1. Ba3PtAu [Cmmm]: DFT (r2SCAN) ρλ product along the least favorable axis 45.6 ×10⁻¹⁶ Ω m²
2. La2Rh5P2 [P4/mmm]: DFT (r2SCAN) avg. Bader vol. (La) 18.9 Å3, avg. Bader vol. (Rh) 17.8 Å3, avg. Bader vol. (P) 15.5 Å3
3. AlSbSe3 [Cmc21]: hybrid DFT (HSE06) theoretical VBM–CBM gap 2.01 eV
4. HfVAl2 [P4/mmm]: DFT (r2SCAN) average on-site plus induced spin moment μs per V 1.38 μ_B
5. ordered CoPtGe0.5Si0.5 [P4mm]: DFT (r2SCAN) logarithmic derivative of the magnetic moment with respect to volume 2.09, bulk modulus −V(∂P/∂V) 205 GPa
6. ordered Rb1.5K0.5TlF3 [C2/m]: r2SCAN + spin-orbit coupling band gap Eg including spin-orbit coupling (r2SCAN) 4.08 eV
7. Zr4IrCu [Cmmm]: DFT (r2SCAN) real permittivity ε′ at 633 nm -2.6, imaginary dielectric function ε2(633 nm) 27
8. ScTa2S6 [C2/m]: r2SCAN+rVV10 (remark: metallic, and in good metals electrons carry most of the heat) Pugh ratio (K/G) 1.43, speed of sound (longitudinal) 3.85 km/s, transverse sound velocity 2.31 km/s, Debye velocity 2.56 km/s, Debye temperature 277 K, theoretical minimum κL 0.63 W m-1 K-1
9. KScBr4 [C2/c]: r2SCAN+rVV10 occupation n_3p per K atom 6.0, K 3p-band center vs. VBM (occupied states) -12.16 eV, occupation n_3d per Sc atom 1.5, occupation n_4p per Br atom 5.5, Br 4p-band center vs. VBM (occupied states) -1.58 eV
10. Co7Rh [P-6m2]: DFT (r2SCAN) magnetic moment on the rhodium atom 0.76 μ_B
11. Ca5Ga2Sn [I4/mcm]: DFT (r2SCAN) density of electronic states at εF 0.53 per eV per atom
12. Ba3Pd4Bi2As2 [P-3m1]: r2SCAN+rVV10 lightness (L*) 71, a* (CIELAB colour) -4, colour coordinate b* -1, CIE 1976 a,b chroma 4